DFT results

crystal & symmetry & system & theory & remark & result \\
\hline
amorphous oxide of In and Ga in the atomic ratio 2:1 & - & H atom (neighbours Ga at 1.60 Å (which has 3 O), Ga at 2.05 Å (4 O); nearest O at 2.52 and 2.69 Å) at an O vacancy holding one H (charge 0; as H on metal; the missing O was bonded to 2 In and 2 Ga; nearest metals Ga at 1.9 Å, Ga at 2.1 Å, In at 2.2 Å, In at 2.6 Å and Ga at 3.4 Å) & LAK on r²SCAN geometries & not checked against measurements; a learned potential made the glass; it may ionize in a larger cell; this form is never the stable one in HSE06 & isotropic ¹H hyperfine coupling 26.8 MHz; principal ¹H hyperfine value (smallest in size) 19.0 MHz; principal ¹H hyperfine value (middle in size) 20.0 MHz; principal ¹H hyperfine value (largest in size) 41.5 MHz \\
the gas-phase abstraction Al(CH3)2Cl + CH3 → Al(CH2)(CH3)Cl + CH4 & - & - & CCSD(T)//ωB97X-D3(BJ) & - & reaction enthalpy at 298 K -25.3 kJ/mol \\
metal–ligand bond cleavage on Ir(211) (Ir(cyclo[C(CH2)CHCHCHCH])(chd)* → Ir(chd)* + cyclo[C(CH2)CHCHCHCH]*) & - & chd: 1,3-cyclohexadiene & harmonic transition-state theory on rev-vdW-DF2 & this method missed its lab check on barriers; a pose with a barely broken bond is lower; an earlier saddle may be higher & log10 of the forward rate constant in s⁻¹ (200 °C) 11.9; log10 of the forward rate constant in s⁻¹ (300 °C) 12.2; log10 of the forward rate constant in s⁻¹ (400 °C) 12.4 \\
W(110) (clean surface) & - & reaction MoOF4 → MoOF3* + F* at a full inhibitor layer of acetic acid (bound by AcOH → C2H3O2* + ½ H2; 7.4 per nm²), 1.48 nm² cell & rev-vdW-DF2//r²SCAN+rVV10 & not checked against measurements; an unconfirmed saddle; its electronic state is in doubt; the inhibitors move aside, over an unknown barrier; the top may be a constrained point on the way into the layer & transition-state energy (relative to the separated reactants) 1.17 eV; shift of the transition-state energy by the inhibitor (inhibited less uninhibited surface, each at its best site) 4.67 eV \\
amorphous 3:1:2 indium-gallium-zinc oxide & - & O atom (bonded to 2 In and 1 Ga; 2.35 Å from the defect) at interstitial H (charge -1; as a hydroxyl; nearest metals In at 2.6 Å, In at 2.6 Å, Ga at 2.7 Å, Zn at 2.8 Å and In at 3.1 Å) & DFT-r2SCAN & such values missed their lab check; a learned potential made the glass; it may ionize in a larger cell; metals trap two of the electrons, and in HSE06 such forms are almost never as stable as charge +1 & quadrupole coupling C_Q of ¹⁷O 4.82 MHz; field-gradient asymmetry η 0.72 \\
B1-SrO/B1-BaO (001) superlattice & - & 1 and 1 cation planes in turn, stress-free, space group P4mm, pseudocubic axes a ≤ b & DFT-PBEsol & not checked against measurements; functionals disagree on whether it's polar; the cell is polar, so this may be a frozen ferroelectric's response & ionic polarization from formal charges 11.0 μC/cm² \\
LuSi & Cmcm & randomly placed Si vacancies, 6.2 per 100 lattice sites, or 12% of the Si sites & DFT-PBEsol & - & root-mean-square displacement of the atoms from their lattice sites 0.05 Å; largest principal strain against the perfect crystal at equal volume (in any cell, uncertain by up to 2 points) 2.0 % \\
AlN(10-10) with one NH2 on each surface Al atom and one H on each surface N atom & - & surface N atom (bonded to H and Al, and to Si of the adsorbate; level with the adsorbate-free surface's top heavy atom) beside the adsorbed product of the step N-H* + SiH2Cl2 → N-SiH2Cl* + HCl, coverage 1.08 per nm² & r²SCAN on r²SCAN+rVV10 geometries & the product may have lower forms & Bader charge of N (ground state) -1.97 e; Bader charge of N (with the core hole, counting its charge) -1.55 e \\
Al2O3 on InP(001) with In termination & - & Al atom (bonded to 5 O at 1.80 to 1.91 Å; 5.5 Å into the amorphous Al2O3 from the interface) in a stack & PBEsol ΔSCF on HSE06 geometries & atoms' shifts narrowly missed their lab check; one small model of the interface; the frozen core made Al's shifts 12% off in test molecules & core-level Al 2p binding-energy shift (relative to the mean line inside the amorphous Al2O3) 0.00 eV; initial-state part of the Al 2p shift (relative to the mean line inside the amorphous Al2O3) -0.05 eV; final-state (screening) part of the Al 2p shift (relative to the mean line inside the amorphous Al2O3) 0.05 eV \\
amorphous In-Ga-Zn oxide (In:Ga:Zn = 1:1:4) & - & O atom (bonded to 1 In, 1 Ga and 1 Zn; 3.23 Å from the defect) at an O vacancy holding one H (charge +1; as H on metal; the missing O was bonded to 2 Ga and 1 Zn; nearest metals Zn at 1.9 Å, Ga at 1.9 Å, Ga at 1.9 Å, Ga at 3.2 Å and Ga at 3.4 Å) & DFT-r2SCAN & such values missed their lab check; a learned potential made the glass & quadrupole coupling C_Q of ¹⁷O 5.39 MHz; field-gradient asymmetry η 0.10 \\
gaseous HfCl4(SMe2) & - & name: tetrachloro(dimethyl sulfide)hafnium & PBE0-D3(BJ)//ωB97X-D3(BJ) & not checked against measurements & vertical ionization energy 9.75 eV; adiabatic ionization energy 8.86 eV; vertical electron affinity 0.47 eV; adiabatic electron affinity 0.81 eV; anion vertical detachment energy 1.55 eV \\
free-standing SnO2(100) thin film (rutile, P42/mnm, 6 cation layers) & - & 2×1 cell, with 2 NH3 taken up on each face per 30 Å² cell & r²SCAN+rVV10 & the same calculation in HSE06 missed its lab check; sensitive to the arrangement of H; the k-mesh can miss a band edge & ionisation energy (from the bulk band edge, mean of both faces) 4.86 eV \\